DFT results

[HSE06] RbSiH3 (space group P21/m): lattice constant a = 4.979 Å, density = 2.060 g/cm³, mean distance to the nearest neighbour = 1.826 Å, β of the conventional cell = 109.5 °, mean distance from Si to its 3 nearest neighbours = 1.540 Å
[r2SCAN] TaW3 (space group P4/mmm): lattice constant a = 4.518 Å, lattice constant c = 3.196 Å, density = 18.64 g/cm³, mean distance to the nearest neighbour = 2.767 Å
[PBEsol] vanadium germanide (V5Ge) (space group Cmmm, No. 65), at 15 GPa: density of states within about 0.2 eV of the Fermi level = 0.862 states/eV per atom
[PBEsol0] silica (SiO2) (space group C222_1, No. 20), +4.5% uniaxial strain along [001] (remark: doubtful: the cell's symmetry or starting geometry may have kept it from a lower structure): calculated band gap = 8.09 eV [observed: unstrained SiO2 (quartz, P3121): band gap 9.0 eV (approximate)]